Calculated properties

According to GGA-PBEsol, In substituting for Al in MoCuAl2 (P4/mmm) (6.25% In) (remark: doubtful) has a total spin magnetic moment of the cell of 0.000 μ_B.
According to r2SCAN+rVV10, a neutral In vacancy (site 5 of 7) in In7GaP7Sb (Cm) (32-atom cell) (remark: doubtful: the moment doesn't fit the electron count, so bands are partly filled on this k-mesh) has a total spin magnetic moment of the cell of 2 μ_B and a maximum local spin moment of 0.364 μ_B.
According to DFT-LDA, bismuth substituting for tellurium in K2HgTe2 (Ibam) (1 of 12 replaced) has a total spin magnetic moment of the cell of 1 μ_B and a maximum local spin moment of 0.791 μ_B.
At the r2SCAN meta-GGA level, a neutral arsenic monovacancy in a sheet of AsSe2 (supercell of 30 atoms) (remark: doubtful: the moment doesn't fit the electron count, so bands are partly filled on this k-mesh) shows a total spin magnetic moment of the cell of 0.500 μ_B and a maximum local spin moment of 0.054 μ_B.
According to DFT-LDA, a neutral selenium monovacancy (next to 2 Cr, 1 Ga and 1 Zn) in Zn2Cr3GaSe8 (R-3m) (supercell of 28 atoms) (remark: not the ground state; doubtful: the moment doesn't fit the electron count, so bands are partly filled on this k-mesh) has a total spin magnetic moment of the cell of 19.24 μ_B and a maximum local spin moment of 3.705 μ_B.
At the r2SCAN meta-GGA level, Sc substituting for Sr in tetragonal SrTiO3 (I4/mcm) (1 in 8) (remark: doubtful) shows a total spin magnetic moment of the cell of 0.323 μ_B and a maximum local spin moment of 0.033 μ_B.
According to r2SCAN meta-GGA, a neutral aluminum antisite on the phosphorus site in Al4PAs3 (I-42m) (supercell of 64 atoms) has a total spin magnetic moment of the cell of 2 μ_B and a maximum local spin moment of 0.352 μ_B.
According to r2SCAN meta-GGA, palladium substituting for lutetium in fergusonite LuTaO4 (C2/c) (1 of 4 replaced) has a total spin magnetic moment of the cell of 1 μ_B and a maximum local spin moment of 0.575 μ_B.